Q: What does DFT-r2SCAN give for Al₁₀Ru₂Sr (Cmcm)?
A: The mean interband ε2 from 800 to 2500 nm is 29.

Q: What does DFT-r2SCAN give for La3Rh4Sn2 (C2/m)?
A: The mean interband ε2 from 800 to 2500 nm is 33.

Q: What does DFT-r2SCAN give for Co2Sb3Te (Pm)?
A: The mean interband ε2 from 800 to 2500 nm is 14.

Q: What does DFT-r2SCAN give for IrPaLi (P4/nmm)?
A: The mean interband ε2 from 800 to 2500 nm is 20.

Q: What does DFT-r2SCAN give for PtZrSi₃ (P2/m)?
A: The mean interband ε2 from 800 to 2500 nm is 39.

Task: estimate the DFT-r2SCAN result for Ti4CuN2 (Cmcm).
Answer: mean interband ε2 from 800 to 2500 nm 36

Q: What does DFT-r2SCAN give for InAg₂Mg₅ (I4/mcm)?
A: The mean interband ε2 from 800 to 2500 nm is 85.

Q: What does DFT-r2SCAN give for AuNi₄La₂As₃ (P4̄m2)?
A: The mean interband ε2 from 800 to 2500 nm is 27.

Q: What does DFT-r2SCAN give for NaTa3N5 (Cmcm)?
A: The mean interband ε2 from 800 to 2500 nm is 8.5.

Q: What does DFT-r2SCAN give for SnRh₅Sc₂Si₂ (P4/mbm)?
A: The mean interband ε2 from 800 to 2500 nm is 23.

Q: What does DFT-r2SCAN give for IrNi₂Y₆ (Immm)?
A: The mean interband ε2 from 800 to 2500 nm is 34.

Task: estimate the DFT-r2SCAN result for Cu₄Zr₂YSi₄ (Immm).
Answer: mean interband ε2 from 800 to 2500 nm 22

Task: estimate the r2SCAN+rVV10 result for NiY₄TeSe₂ (P2/m).
Answer: mean interband ε2 from 800 to 2500 nm 17

Q: What does DFT-r2SCAN give for BaMg7Ag5 (Imm2)?
A: The mean interband ε2 from 800 to 2500 nm is 51.

Task: estimate the DFT-r2SCAN result for La2Cu2SnSi (P-6m2).
Answer: mean interband ε2 from 800 to 2500 nm 25

Q: What does DFT-r2SCAN give for Pt₅FeTi₄ (P4/mmm)?
A: The mean interband ε2 from 800 to 2500 nm is 35.